DFT results

Formula; Space group; Functional; min. optical phonon freq. at Γ (imag. as negative) [1/cm]
MgLaPt2Al2; P-3m1; MACE-MPA-0 (machine-learned potential); 58.80
HfAgZn; I4mm; DFT-PBEsol; 113.8
InAlTe3; P2_1/c; PET-OMAD-S (machine-learned potential); 19.71
Ru2PtNiAl4; P4/mmm; PET-OMat-S (machine-learned potential); 79.46
Ti3GaC; C2/m; PET-MAD-S 1.6 (machine-learned potential); 116.2
SrCaMgAsSb; Cmc21; DFT-PBEsol; 56.28
Ti2VSe6; C2/m; rVV10; 70.46
Cs2TeCl4Br2; I4/mmm; PET-OMat-S (machine-learned potential); 17.89